{"compound": "CrNi31 intermetallic", "space_group": "I4/mmm, tetragonal", "method": "r²SCAN", "magnetic moment per atom [μ_B/atom]": 0.78}